Calculated properties

BaAuPb3 (space group I4mm), keeping the BaAuIn3 lattice by DFT (r2SCAN) (remark: without LO-TO splitting) -> highest Γ-point phonon frequency 155 cm^-1
Zn3PI3 (space group Pm), uniaxial [100] strain of -3.6% by r²SCAN+D4 -> frequency of the lowest Γ-point optical mode (negative values denote imaginary frequencies) 37.48 cm^-1, average ε∞ 5.516, n∞ (orientational average) 2.349
CdPb3Sn2S6 (space group Pm), under 6 GPa by DFT (r2SCAN) (remark: without LO-TO splitting) -> highest Γ-point phonon frequency 272 cm^-1
GeSi3 (space group I-42d), +3% uniaxial strain along [100] by DFT (r2SCAN) -> frequency of the lowest Γ-point optical mode (negative values denote imaginary frequencies) 124.2 cm^-1
ordered Cs1.5Rb0.5AuP (space group Pm) by DFT (PBEsol) (remark: doubtful) -> average ε∞ 7.377, n∞ (orientational average) 2.716
Hf4RhZn (space group P4/mmm) by r²SCAN+rVV10 -> average volume per atom 18.8 Å³/atom
SnTe (tin telluride) (space group Pnma), under 3 GPa by r²SCAN+rVV10 -> a-axis lattice constant 11.92 Å, unit-cell edge length b 4.348 Å, unit-cell edge length c 4.533 Å, volumetric mass density 6.966 g cm⁻³, average distance from each atom to its closest neighbor 2.923 Å, shortest Sn nearest-neighbour distance 2.923 Å; vs experiment: SnTe (β, cubic, Fm-3m) at ambient pressure: density = 6.445 g/cm³
ZrS2Br2 (space group C2/m) by rVV10 -> average volume per atom 26.6 Å³/atom